Simulation summary

## TiRh5Zn2 (space group I4/mmm), neutral Ti-on-Zn antisite, 32-atom cell
r²SCAN+SOC results
density of electronic states g(E) within roughly 0.4 eV on either side of the Fermi level: 0.605 states/eV per atom

## Ta5CN4 (space group P-6m2), W substituting for Ta (W_Ta) (site 3 of 3), 20% W substitution
r2SCAN results
density of electronic states g(E) within roughly 0.4 eV on either side of the Fermi level: 0.221 states/eV per atom